First-principles data

According to r²SCAN, NaBeCrSe3 (sodium beryllium chromium selenide) (space group Cmcm, #63) has an average partial charge on sodium by Bader partitioning of 0.88 e, an average partial charge on beryllium by Bader partitioning of 1.63 e, an average partial charge on chromium by Bader partitioning of 1.29 e and an average partial charge on selenium by Bader partitioning of -1.27 e.
At the r²SCAN level, SrLaRh2O6 (strontium lanthanum rhodium oxide) (space group Imm2, #44) shows an average partial charge on strontium by Bader partitioning of 1.62 e, an average partial charge on lanthanum by Bader partitioning of 2.16 e, an average partial charge on rhodium by Bader partitioning of 1.48 e and an average partial charge on oxygen by Bader partitioning of -1.12 e.
According to r²SCAN+rVV10, Bi(AsF6)F2 (space group P21/m) has an average partial charge on bismuth by Bader partitioning of 2.31 e, an average partial charge on arsenic by Bader partitioning of 3.27 e and an average partial charge on fluorine by Bader partitioning of -0.70 e.
According to r²SCAN, the La-Pt-Sn compound La2PtSn4 (space group Amm2, #38) has an average partial charge on lanthanum by Bader partitioning of 1.49 e, an average partial charge on platinum by Bader partitioning of -1.46 e and an average partial charge on tin by Bader partitioning of -0.38 e.